TlUO$_{3}$Cl (space group P2$_{1}$/m) was studied in r2SCAN+rVV10, where its Cl quadrupolar coupling constant C$_{Q}$ (absolute value) equals 10.9 MHz and its highest Cl NQR frequency equals 5.53 MHz.
Within r²SCAN, AgCd$_{2}$GaO$_{4}$ (space group I-42m) is found to have a Ga quadrupolar coupling constant C$_{Q}$ (absolute value) of 1.72 MHz, a highest Ga NQR frequency of 0.859 MHz, an electric field gradient V$_{zz}$ at O of -3.51 ×10²¹ V/m², an oxygen electric field gradient (EFG) asymmetry parameter of 0.96, an O quadrupolar coupling constant C$_{Q}$ (absolute value) of 2.17 MHz and a highest O NQR frequency of 0.579 MHz.
Within r2SCAN+rVV10, demicheleite-(Br) (BiSBr) (space group Pnma) is found to have a S quadrupolar coupling constant C$_{Q}$ (absolute value) of 7.89 MHz, a highest S NQR frequency of 4.31 MHz, an electric field gradient V$_{zz}$ at Br of -17.2 ×10²¹ V/m², a bromine electric field gradient (EFG) asymmetry parameter of 0.41, a Br quadrupolar coupling constant C$_{Q}$ (absolute value) of 128 MHz and a highest Br NQR frequency of 65.8 MHz.
Within r²SCAN, LuNiGa (space group Pnma) is found to have a Ni quadrupolar coupling constant C$_{Q}$ (absolute value) of 14.6 MHz, a highest Ni NQR frequency of 7.68 MHz, an electric field gradient V$_{zz}$ at Ga of 6.26 ×10²¹ V/m², a gallium electric field gradient (EFG) asymmetry parameter of 0.03, a Ga quadrupolar coupling constant C$_{Q}$ (absolute value) of 25.9 MHz and a highest Ga NQR frequency of 12.9 MHz.
Within r2SCAN+rVV10, K$_{2}$TiTeS$_{2}$ (space group Cmcm) is found to have a S quadrupolar coupling constant C$_{Q}$ (absolute value) of 2.37 MHz and a highest S NQR frequency of 1.25 MHz.
Ba2SrY2Cu2PtO10 (space group C2/m) was studied in r2SCAN+U, where its Cu quadrupolar coupling constant C$_{Q}$ (absolute value) equals 43.9 MHz and its highest Cu NQR frequency equals 22.0 MHz.
ordered BaZnGe$_{0.5}$Si$_{0.5}$ (space group P4mm) was studied in r²SCAN, where its Ge quadrupolar coupling constant C$_{Q}$ (absolute value) equals 1.66 MHz, its highest Ge NQR frequency equals 0.276 MHz, its electric field gradient V$_{zz}$ at Si equals -0.26 ×10²¹ V/m² and its silicon electric field gradient (EFG) asymmetry parameter equals 0.00.
Ca2YbSbBr3 (space group P4/mmm) was studied in r2SCAN+rVV10, where its Sb quadrupolar coupling constant C$_{Q}$ (absolute value) equals 1.64 MHz and its highest Sb NQR frequency equals 0.491 MHz.
Within r²SCAN, Ce$_{2}$Cu$_{2}$O$_{2}$TeSe (space group P4mm) is found to have an O quadrupolar coupling constant C$_{Q}$ (absolute value) of 0.372 MHz, a highest O NQR frequency of 0.108 MHz, an electric field gradient V$_{zz}$ at Te of 8.80 ×10²¹ V/m², a tellurium electric field gradient (EFG) asymmetry parameter of 0.06, an electric field gradient V$_{zz}$ at Se of -2.69 ×10²¹ V/m² and a selenium electric field gradient (EFG) asymmetry parameter of 0.25.
C$_{21}$H$_{15}$BrOS (space group P-1) was studied in r2SCAN+rVV10, where its S quadrupolar coupling constant C$_{Q}$ (absolute value) equals 45.4 MHz, its highest S NQR frequency equals 24.2 MHz, its electric field gradient V$_{zz}$ at Br equals 72.2 ×10²¹ V/m², its bromine electric field gradient (EFG) asymmetry parameter equals 0.09, its Br quadrupolar coupling constant C$_{Q}$ (absolute value) equals 539 MHz and its highest Br NQR frequency equals 270 MHz.
In2Ga4Al (space group Cmmm) was studied in r²SCAN, where its Al quadrupolar coupling constant C$_{Q}$ (absolute value) equals 0.799 MHz and its highest Al NQR frequency equals 0.212 MHz.
BaSb (space group Pbca) was studied in r2SCAN+rVV10, where its Sb quadrupolar coupling constant C$_{Q}$ (absolute value) equals 553 MHz and its highest Sb NQR frequency equals 166 MHz.
BaBePuN$_{3}$ (space group P2$_{1}$/m) was studied in r²SCAN, where its Be quadrupolar coupling constant C$_{Q}$ (absolute value) equals 0.714 MHz and its highest Be NQR frequency equals 0.357 MHz.
Within r2SCAN+rVV10, LaCu2Sb2O4Se2 (space group I4/mmm) is found to have a Cu quadrupolar coupling constant C$_{Q}$ (absolute value) of 10.7 MHz, a highest Cu NQR frequency of 5.37 MHz, an electric field gradient V$_{zz}$ at Sb of -16.9 ×10²¹ V/m², an antimony electric field gradient (EFG) asymmetry parameter of 0.00, a Sb quadrupolar coupling constant C$_{Q}$ (absolute value) of 221 MHz and a highest Sb NQR frequency of 66.4 MHz.
Within r²SCAN, LaRu$_{2}$C$_{2}$ (space group Fddd) is found to have a Ru quadrupolar coupling constant C$_{Q}$ (absolute value) of 51.5 MHz, a highest Ru NQR frequency of 14.3 MHz, an electric field gradient V$_{zz}$ at C of -1.56 ×10²¹ V/m² and a carbon electric field gradient (EFG) asymmetry parameter of 0.77.
Within r²SCAN, ordered LaZn$_{2}$Ge$_{0.5}$Si$_{1.5}$ (space group P-4m2) is found to have a Ge quadrupolar coupling constant C$_{Q}$ (absolute value) of 58.6 MHz and a highest Ge NQR frequency of 9.76 MHz.
BaGeSe2 (space group C2/c) was studied in r2SCAN+rVV10, where its Ge quadrupolar coupling constant C$_{Q}$ (absolute value) equals 54.5 MHz, its highest Ge NQR frequency equals 8.95 MHz, its electric field gradient V$_{zz}$ at Se equals 17.8 ×10²¹ V/m² and its selenium electric field gradient (EFG) asymmetry parameter equals 0.77.
HfTi2Ga2 (space group P4/mbm) was studied in r²SCAN, where its Ti quadrupolar coupling constant C$_{Q}$ (absolute value) equals 16.1 MHz, its highest Ti NQR frequency equals 3.39 MHz, its electric field gradient V$_{zz}$ at Ga equals 6.10 ×10²¹ V/m², its gallium electric field gradient (EFG) asymmetry parameter equals 0.45, its Ga quadrupolar coupling constant C$_{Q}$ (absolute value) equals 25.2 MHz and its highest Ga NQR frequency equals 13.0 MHz.
Ti$_{2}$PtZn$_{2}$ (space group I4/mmm) was studied in r²SCAN, where its Zn quadrupolar coupling constant C$_{Q}$ (absolute value) equals 4.57 MHz and its highest Zn NQR frequency equals 1.37 MHz.
Within r²SCAN, Y$_{3}$Mg$_{3}$CuAuZn (space group P-6) is found to have a Zn quadrupolar coupling constant C$_{Q}$ (absolute value) of 3.34 MHz and a highest Zn NQR frequency of 1.00 MHz.
Within r²SCAN, K$_{2}$MgBe$_{2}$Se$_{4}$ (space group C2/m) is found to have a Mg quadrupolar coupling constant C$_{Q}$ (absolute value) of 11.0 MHz, a highest Mg NQR frequency of 3.29 MHz, an electric field gradient V$_{zz}$ at Be of -0.26 ×10²¹ V/m², a beryllium electric field gradient (EFG) asymmetry parameter of 0.14, a Be quadrupolar coupling constant C$_{Q}$ (absolute value) of 0.335 MHz and a highest Be NQR frequency of 0.168 MHz.
SrGa$_{2}$Ge (space group Pnma) was studied in r²SCAN, where its Ge quadrupolar coupling constant C$_{Q}$ (absolute value) equals 27.8 MHz and its highest Ge NQR frequency equals 4.61 MHz.
SrNi$_{2}$Cu$_{3}$ (space group P6/mmm) was studied in r²SCAN, where its Ni quadrupolar coupling constant C$_{Q}$ (absolute value) equals 6.89 MHz, its highest Ni NQR frequency equals 3.44 MHz, its electric field gradient V$_{zz}$ at Cu equals 4.93 ×10²¹ V/m², its copper electric field gradient (EFG) asymmetry parameter equals 0.62, its Cu quadrupolar coupling constant C$_{Q}$ (absolute value) equals 26.2 MHz and its highest Cu NQR frequency equals 13.9 MHz.
Within r2SCAN+U, Be$_{3}$Mn$_{4}$Si$_{3}$O$_{12}$Se (space group P-43n) is found to have an O quadrupolar coupling constant C$_{Q}$ (absolute value) of 2.93 MHz, a highest O NQR frequency of 0.781 MHz, an electric field gradient V$_{zz}$ at Se of 0.096 ×10²¹ V/m² and a selenium electric field gradient (EFG) asymmetry parameter of 0.04.
Within r2SCAN+rVV10, InSn3Bi (space group Pnma) is found to have a Bi quadrupolar coupling constant C$_{Q}$ (absolute value) of 273 MHz and a highest Bi NQR frequency of 44.8 MHz.
Within r²SCAN, LiMgF$_{3}$ (space group R3c) is found to have a Mg quadrupolar coupling constant C$_{Q}$ (absolute value) of 0.559 MHz, a highest Mg NQR frequency of 0.168 MHz, an electric field gradient V$_{zz}$ at F of 3.25 ×10²¹ V/m² and a fluorine electric field gradient (EFG) asymmetry parameter of 0.69.
CsKAgP (space group P2$_{1}$/m) was studied in r2SCAN+rVV10, where its K quadrupolar coupling constant C$_{Q}$ (absolute value) equals 1.41 MHz, its highest K NQR frequency equals 0.775 MHz, its electric field gradient V$_{zz}$ at Ag equals -23.4 ×10²¹ V/m², its silver electric field gradient (EFG) asymmetry parameter equals 0.15, its electric field gradient V$_{zz}$ at P equals -2.63 ×10²¹ V/m² and its phosphorus electric field gradient (EFG) asymmetry parameter equals 0.55.
Zr$_{2}$Ni$_{2}$Si (space group C2/c) was studied in r²SCAN, where its Ni quadrupolar coupling constant C$_{Q}$ (absolute value) equals 9.43 MHz, its highest Ni NQR frequency equals 4.79 MHz, its electric field gradient V$_{zz}$ at Si equals -1.36 ×10²¹ V/m² and its silicon electric field gradient (EFG) asymmetry parameter equals 0.12.
Within r2SCAN+U+rVV10, MnAl2I2Br6 (space group C2/m) is found to have an Al quadrupolar coupling constant C$_{Q}$ (absolute value) of 4.41 MHz, a highest Al NQR frequency of 1.27 MHz, an electric field gradient V$_{zz}$ at I of 51.0 ×10²¹ V/m², an iodine electric field gradient (EFG) asymmetry parameter of 0.06, an I quadrupolar coupling constant C$_{Q}$ (absolute value) of 848 MHz and a highest I NQR frequency of 254 MHz.
ordered Sr$_{2}$NBr$_{0.5}$Cl$_{0.5}$ (space group P2/m) was studied in r²SCAN, where its Cl quadrupolar coupling constant C$_{Q}$ (absolute value) equals 5.19 MHz and its highest Cl NQR frequency equals 2.60 MHz.
Within r²SCAN, K$_{3}$In(AsO$_{4}$)$_{2}$ (space group C2/m) is found to have an As quadrupolar coupling constant C$_{Q}$ (absolute value) of 32.9 MHz and a highest As NQR frequency of 17.3 MHz.
Within r²SCAN, NiCuZn2 (space group Pmmn) is found to have a Cu quadrupolar coupling constant C$_{Q}$ (absolute value) of 6.73 MHz, a highest Cu NQR frequency of 3.74 MHz, an electric field gradient V$_{zz}$ at Zn of 0.98 ×10²¹ V/m², a zinc electric field gradient (EFG) asymmetry parameter of 0.34, a Zn quadrupolar coupling constant C$_{Q}$ (absolute value) of 2.90 MHz and a highest Zn NQR frequency of 0.851 MHz.